At the GGA-PBE level, La3Ir4Si4 in Immm shows a shear modulus μ of 58.1 GPa and a modulus of elasticity of 153 GPa.
According to GGA-PBE, Mn2Fe7Pt3Si8 in Pmmm has a heat of formation of -0.46 eV per atom.
According to r²SCAN, EuNiGaAl3 in Cmcm has a compression modulus of 79 GPa.
According to GGA-PBE, RbMn₂S₂ in I4/mmm, tetragonal has a cell volume per atom of 21.0 Å3/atom.